Within r2SCAN+rVV10, Al3SbTe3 (C2221) is found to have a bulk modulus K of 36 GPa.

Within r2SCAN+rVV10, HfTe (hafnium telluride) (P4/nmm) is found to have an energy cost of exfoliation per unit area (ΔE_exf) of 32.0 meV Å⁻² and an exfoliation energy excluding the vdW contribution of 10.0 meV Å⁻².

Ag2HgSe3SnTe (Cm) was studied in r2SCAN+rVV10, where its ΔE_f equals -0.23 eV/atom.

The (021) surface of Ta3GaSi5 (tantalum gallium silicide) (C2) was studied in r2SCAN, where its specific surface energy equals 2.23 J/m^2.

The (10-10) surface of CaO9Si4 (P321) was studied in r2SCAN, where its specific surface energy equals 1.21 J/m^2.

Mo3O2S4 (Cm) was studied in r2SCAN, where its ΔE_f equals -1.30 eV/atom.

BCs2InTe5 (P-1) was studied in r2SCAN+rVV10, where its net spin moment equals 0.00 μB/atom.

Within r2SCAN, Co3Cs8FeN14ReW3 (P1) is found to have a ΔE_f of -0.41 eV/atom.

The (010) surface of Hf5Ge4 (Pnma) was studied in RPA, on RPBE's structures, where its CO adsorption energy (RPA) equals -1.32 eV.

Within r2SCAN, the (10-1) surface of Na2DyTcO6 (sodium dysprosium technetium oxide) (P21/c) is found to have a specific surface energy of 0.89 J/m^2.

Within r2SCAN, CeTbSe3 (cerium terbium selenide) (Pnma) (remark: 4f levels left out) is found to have a theoretical bandgap of 0.12 eV.

Within r2SCAN+rVV10, NdAsSe (Pnma) (remark: 4f moments left out) is found to have a net spin moment of 0.00 μB/atom.

Within RPBE, the (110) surface of Li-Ca-Zn compound Li4CaZn (Cmmm) (remark: on the LiCa side of (110), with the saddle 0.33 eV below the gas) is found to have a DFT-RPBE N2 dissociation barrier starting from the gas-phase molecule of 0.00 eV.

Within r2SCAN, ScMnCo (P4mm) is found to have a mass density of 5.63 g/cm3, a ΔE vs. competing phases of 48 meV/atom, a cohesive energy (E_coh) of 4.19 eV/atom and a density of states at the Fermi level of 0.40 per eV per atom.

In4Al2S9 (indium aluminum sulfide) (P21) was studied in HSE06, where its theoretical bandgap equals 2.70 eV.

ZnBeS2 (zinc beryllium sulfide) (Pmn21) was studied in r2SCAN with spin-orbit coupling, where its r²SCAN spin-splitting energy ΔE at the VBM equals 0.000 meV, its coefficient of the k-linear term in the valence-band-edge spin splitting calculated with r2SCAN equals 0.02 eV Å, its r2SCAN Rashba fraction of the VBM spin texture equals 0.00 %, its CB-edge spin splitting Δ_c from r2SCAN equals 0.000 meV and its linear spin-splitting coefficient at the conduction band minimum (r2SCAN) equals 0.03 eV Å.